Computed values

Task: estimate the optB88-vdW result for K2CaCdBiSb (space group I2_12_12_1, no. 24).
Answer: E_form -0.66 eV per atom

Q: What does r²SCAN+SOC give for Mg5ZnS2Te4 (space group P3m1)?
A: The E_form is -1.11 eV per atom.

Q: What does WC give for Co2Al2Si (space group P-3m1)?
A: The E_form is -0.58 eV per atom.

Task: estimate the GGA-PBEsol result for ZnInGaTe4 (space group I-4, no. 82).
Answer: E_form -0.32 eV per atom